DFT results

Compound; Case; Functional; Remark; Result
m-HfO2(-111), clean before modification, with 6.9 O nm⁻² converted to 2 Cl each; 1.31 nm² cell; r2SCAN+rVV10; a rebuilt layer, which a real surface needn't reach; "mean Bader charge before the modification (surface Hf bonded to 2 Cl of the added atoms) 2.69 e; mean Bader charge after the modification (surface Hf bonded to 2 Cl of the added atoms) 2.65 e; mean length of the intact back bonds to O before the modification (surface Hf bonded to 2 Cl of the added atoms) 2.175 Å; mean length of the intact back bonds to O after the modification (surface Hf bonded to 2 Cl of the added atoms) 2.104 Å"
fluorinated α-Al2O3(0001), with 15.3 bridging F per nm², after replacing 2.2 O per nm² by 2 F each; 1.37 nm² cell; r2SCAN+rVV10; a rebuilt layer, which a real surface needn't reach; "mean Bader charge before the modification (lifted surface Al bonded to 2 F of the added atoms) 2.62 e; mean Bader charge after the modification (lifted surface Al bonded to 2 F of the added atoms) 2.64 e; mean length of the intact back bonds to F before the modification (lifted surface Al bonded to 2 F of the added atoms) 1.801 Å; mean length of the intact back bonds to F after the modification (lifted surface Al bonded to 2 F of the added atoms) 1.797 Å"
β-Si3N4(10-10) with 4.5 HCl/nm² adsorbed on the bare surface; 1.32 nm² cell; r2SCAN+rVV10; a rebuilt layer, which a real surface needn't reach; "mean Bader charge before the modification (surface Si bonded to 1 Cl of the added atoms) 3.12 e; mean Bader charge after the modification (surface Si bonded to 1 Cl of the added atoms) 3.17 e; mean length of the intact back bonds to N before the modification (surface Si bonded to 1 Cl of the added atoms) 1.666 Å; mean length of the intact back bonds to N after the modification (surface Si bonded to 1 Cl of the added atoms) 1.723 Å"